(La, Sc) co-substituted perovskite CaTiO3 (1 La on Ca sites and 1 Sc on Ti sites per 8 formula units), one quasi-random structure, cell and atomic positions fully optimized by HSE06 on r²SCAN+rVV10 geometries (remark: not checked against measurements; the perovskite cell's tilts and polarity may come from its cation order) → energy relative to 0.875 perovskite CaTiO3 + 0.125 perovskite LaScO3 21.1 meV per formula unit